compound, symmetry, functional, result
monoclinic ScAg5Se4, C2/m, r²SCAN, Ag 4d projected DOS at the Fermi level (states/eV per Ag atom) 0.013; Sc 3d projected DOS at the Fermi level (states/eV per Sc atom) 0.014; Se 4p projected DOS at the Fermi level (states/eV per Se atom) 0.078
monoclinic TiCuKSeS2, P21/m, r²SCAN, Cu 3d projected DOS at the Fermi level (states/eV per Cu atom) 0.048; Ti 3d projected DOS at the Fermi level (states/eV per Ti atom) 0.28; Se 4p projected DOS at the Fermi level (states/eV per Se atom) 0.078; S 3p projected DOS at the Fermi level (states/eV per S atom) 0.017
hexagonal RhMgY, P-62m, r²SCAN, Y 4d projected DOS at the Fermi level (states/eV per Y atom) 0.72; Rh 4d projected DOS at the Fermi level (states/eV per Rh atom) 0.29
Ti6Sn2Sb, P-62m, r²SCAN, Ti 3d projected DOS at the Fermi level (states/eV per Ti atom) 0.64; Sn 5s projected DOS at the Fermi level (states/eV per Sn atom) 0.002; Sn 5p projected DOS at the Fermi level (states/eV per Sn atom) 0.086; Sb 5s projected DOS at the Fermi level (states/eV per Sb atom) 0.005; Sb 5p projected DOS at the Fermi level (states/eV per Sb atom) 0.014
tetragonal ordered Ba0.5Ca0.5Ag, P4/mmm, r²SCAN, Ba 5d projected DOS at the Fermi level (states/eV per Ba atom) 1.12; Ca 3d projected DOS at the Fermi level (states/eV per Ca atom) 0.61; Ag 4d projected DOS at the Fermi level (states/eV per Ag atom) 0.030
MnGaAl3, Imma, r²SCAN, Mn 3d projected DOS at the Fermi level (states/eV per Mn atom) 0.69; Ga 4s projected DOS at the Fermi level (states/eV per Ga atom) 0.045; Ga 4p projected DOS at the Fermi level (states/eV per Ga atom) 0.15; Al 3p projected DOS at the Fermi level (states/eV per Al atom) 0.14
monoclinic Co4ZrHf2As4, Pm, r²SCAN, Hf 5d projected DOS at the Fermi level (states/eV per Hf atom) 0.31; Zr 4d projected DOS at the Fermi level (states/eV per Zr atom) 0.28; Co 3d projected DOS at the Fermi level (states/eV per Co atom) 0.55; As 4s projected DOS at the Fermi level (states/eV per As atom) 0.010; As 4p projected DOS at the Fermi level (states/eV per As atom) 0.083
orthorhombic Zn3AuCu, Cmcm, r²SCAN, Cu 3d projected DOS at the Fermi level (states/eV per Cu atom) 0.065; Au 5d projected DOS at the Fermi level (states/eV per Au atom) 0.052; Zn 3d projected DOS at the Fermi level (states/eV per Zn atom) 0.005
monoclinic Al3Au7La2, P2/m, r²SCAN, La 5d projected DOS at the Fermi level (states/eV per La atom) 0.84; La 4f projected DOS at the Fermi level (states/eV per La atom) 0.11; Au 5d projected DOS at the Fermi level (states/eV per Au atom) 0.096; Al 3p projected DOS at the Fermi level (states/eV per Al atom) 0.46
tetragonal IrNiScSi2, I-4m2, r²SCAN, Sc 3d projected DOS at the Fermi level (states/eV per Sc atom) 0.74; Ni 3d projected DOS at the Fermi level (states/eV per Ni atom) 0.41; Ir 5d projected DOS at the Fermi level (states/eV per Ir atom) 0.44; Si 3p projected DOS at the Fermi level (states/eV per Si atom) 0.22
tetragonal Pd4VMg, P4/mmm, r²SCAN, V 3d projected DOS at the Fermi level (states/eV per V atom) 1.71; Pd 4d projected DOS at the Fermi level (states/eV per Pd atom) 0.43
tetragonal IrSrSi3, I4mm, r²SCAN, Sr 4d projected DOS at the Fermi level (states/eV per Sr atom) 0.24; Ir 5d projected DOS at the Fermi level (states/eV per Ir atom) 0.36; Si 3p projected DOS at the Fermi level (states/eV per Si atom) 0.27
hexagonal In3PtLa2, P63/mmc, r²SCAN, La 5d projected DOS at the Fermi level (states/eV per La atom) 0.77; La 4f projected DOS at the Fermi level (states/eV per La atom) 0.076; Pt 5d projected DOS at the Fermi level (states/eV per Pt atom) 0.27; In 5s projected DOS at the Fermi level (states/eV per In atom) 0.038; In 5p projected DOS at the Fermi level (states/eV per In atom) 0.21
Ni6PtCu5, Immm, r²SCAN, Ni 3d projected DOS at the Fermi level (states/eV per Ni atom) 1.17; Pt 5d projected DOS at the Fermi level (states/eV per Pt atom) 0.60; Cu 3d projected DOS at the Fermi level (states/eV per Cu atom) 0.23
monoclinic In3Au2La2, C2/m, r²SCAN, La 5d projected DOS at the Fermi level (states/eV per La atom) 0.99; La 4f projected DOS at the Fermi level (states/eV per La atom) 0.11; Au 5d projected DOS at the Fermi level (states/eV per Au atom) 0.10; In 5s projected DOS at the Fermi level (states/eV per In atom) 0.055; In 5p projected DOS at the Fermi level (states/eV per In atom) 0.53
trigonal AuSb2, P-3m1, r²SCAN+rVV10, Au 5d projected DOS at the Fermi level (states/eV per Au atom) 0.12; Sb 5s projected DOS at the Fermi level (states/eV per Sb atom) 0.055; Sb 5p projected DOS at the Fermi level (states/eV per Sb atom) 0.58
orthorhombic Rh3BaGe2, Imma, r²SCAN, Ba 5d projected DOS at the Fermi level (states/eV per Ba atom) 0.11; Rh 4d projected DOS at the Fermi level (states/eV per Rh atom) 0.34; Ge 4s projected DOS at the Fermi level (states/eV per Ge atom) 0.022; Ge 4p projected DOS at the Fermi level (states/eV per Ge atom) 0.25
cubic Al4PuCe, F-43m, r²SCAN, Ce 5d projected DOS at the Fermi level (states/eV per Ce atom) 0.74; Ce 4f projected DOS at the Fermi level (states/eV per Ce atom) 0.81; Pu 6d projected DOS at the Fermi level (states/eV per Pu atom) 0.72; Pu 5f projected DOS at the Fermi level (states/eV per Pu atom) 0.73; Al 3p projected DOS at the Fermi level (states/eV per Al atom) 0.23
orthorhombic AlZrHf2N, Cmcm, r²SCAN, Hf 5d projected DOS at the Fermi level (states/eV per Hf atom) 0.66; Zr 4d projected DOS at the Fermi level (states/eV per Zr atom) 0.69; Al 3p projected DOS at the Fermi level (states/eV per Al atom) 0.15; N 2p projected DOS at the Fermi level (states/eV per N atom) 0.048
Cr3RuN, Pm-3m, r²SCAN, Cr 3d projected DOS at the Fermi level (states/eV per Cr atom) 0.94; Ru 4d projected DOS at the Fermi level (states/eV per Ru atom) 1.42; N 2p projected DOS at the Fermi level (states/eV per N atom) 0.12
rhombohedral USc3Li4S8, R-3m, r²SCAN, Sc 3d projected DOS at the Fermi level (states/eV per Sc atom) 0.21; U 6d projected DOS at the Fermi level (states/eV per U atom) 0.15; U 5f projected DOS at the Fermi level (states/eV per U atom) 0.58; S 3p projected DOS at the Fermi level (states/eV per S atom) 0.024
BaCu3Sb2, C2/m, r²SCAN, Ba 5d projected DOS at the Fermi level (states/eV per Ba atom) 0.22; Cu 3d projected DOS at the Fermi level (states/eV per Cu atom) 0.10; Sb 5s projected DOS at the Fermi level (states/eV per Sb atom) 0.024; Sb 5p projected DOS at the Fermi level (states/eV per Sb atom) 0.44
Pt7InB2, C222, r²SCAN, Pt 5d projected DOS at the Fermi level (states/eV per Pt atom) 0.40; In 5s projected DOS at the Fermi level (states/eV per In atom) 0.13; In 5p projected DOS at the Fermi level (states/eV per In atom) 0.17; B 2p projected DOS at the Fermi level (states/eV per B atom) 0.18
Sn2PSe, R-3m, r²SCAN, Sn 5s projected DOS at the Fermi level (states/eV per Sn atom) 0.23; Sn 5p projected DOS at the Fermi level (states/eV per Sn atom) 0.21; P 3p projected DOS at the Fermi level (states/eV per P atom) 0.43; Se 4p projected DOS at the Fermi level (states/eV per Se atom) 0.41